Within r²SCAN+rVV10, wurtzite Al0.75Sc0.25N alloyed with Ga at 8.33% of the cation sites ((0001) film, equibiaxial strain +2%, one SQS realization, cell contents Al32Sc12Ga4N48) (remark: not checked against measurements) is found to have a piezoelectrically stiffened longitudinal sound velocity along the c axis of 8.75 km s⁻¹. Within r²SCAN+rVV10, wurtzite GaN alloyed with Sc at 16.7% of the cation sites ((0001) film, equibiaxial strain -2%, one SQS realization, cell contents Ga40Sc8N48) (remark: not checked against measurements) is found to have a piezoelectrically stiffened longitudinal sound velocity along the c axis of 7.94 km s⁻¹. Within LDA, wurtzite-structure AlN containing 8.33 at.% calcium and 8.33 at.% hafnium relative to total cations ((0001) film, equibiaxial strain -2%, one SQS realization, cell contents Al40Ca4Hf4N48) (remark: not checked against measurements) is found to have a piezoelectrically stiffened longitudinal sound velocity along the c axis of 9.07 km s⁻¹. Within HSE06, wurtzite-structure GaN containing 4.17 at.% magnesium and 4.17 at.% tin relative to total cations (zero stress, one Ga44Mg2Sn2N48 special quasirandom structure (SQS)) (remark: not checked against measurements) is found to have a piezoelectrically stiffened longitudinal sound velocity along the c axis of 8.02 km s⁻¹. wurtzite GaN with Mg on 4.17% of the cation sites and Nb on 2.08% of the cation sites (stress-free, one quasi-random Ga45Mg2NbN48 cell) was studied in HSE06 (remark: not checked against measurements), where its piezoelectrically stiffened longitudinal sound velocity along the c axis equals 8.01 km s⁻¹. Within PBEsol, wurtzite AlN alloyed with Sc at 16.7% of the cation sites ((0001) film, equibiaxial strain +1%, one SQS realization, cell contents Al40Sc8N48) (remark: not checked against measurements) is found to have a piezoelectrically stiffened longitudinal sound velocity along the c axis of 9.31 km s⁻¹. Within r2SCAN, wurtzite-structure Al0.67Sc0.33N containing 8.33 at.% magnesium and 8.33 at.% titanium relative to total cations (zero stress, one Al24Sc16Ti4Mg4N48 special quasirandom structure (SQS)) is found to have a piezoelectrically stiffened longitudinal sound velocity along the c axis of 8.11 km s⁻¹. wurtzite-structure GaN containing 4.17 at.% zinc and 4.17 at.% hafnium relative to total cations (zero stress, one Ga44Zn2Hf2N48 special quasirandom structure (SQS)) was studied in PBEsol (remark: not checked against measurements), where its piezoelectrically stiffened longitudinal sound velocity along the c axis equals 7.53 km s⁻¹. Within r2SCAN, wurtzite-structure GaN containing 8.33 at.% magnesium and 8.33 at.% silicon relative to total cations (zero stress, one Ga40Mg4Si4N48 special quasirandom structure (SQS)) (remark: not checked against measurements) is found to have a piezoelectrically stiffened longitudinal sound velocity along the c axis of 8.24 km s⁻¹. Within PBEsol, wz-Zn0.67Mg0.33O with Ge and compensating vacancies on 2.08% and 2.08% of the cation lattice sites, respectively (zero stress, one Zn30Mg16GeO48 special quasirandom structure (SQS)) (remark: not checked against measurements) is found to have a piezoelectrically stiffened longitudinal sound velocity along the c axis of 6.34 km s⁻¹. Within LDA, wurtzite-structure Al0.75Sc0.25N containing 2.08 at.% zinc and 2.08 at.% hafnium relative to total cations (zero stress, one Al34Sc12HfZnN48 special quasirandom structure (SQS)) is found to have a piezoelectrically stiffened longitudinal sound velocity along the c axis of 8.71 km s⁻¹. Within PBEsol, wurtzite AlN alloyed with Er at 8.33% of the cation sites (zero stress, one Al44Er4N48 special quasirandom structure (SQS)) is found to have a piezoelectrically stiffened longitudinal sound velocity along the c axis of 9.16 km s⁻¹.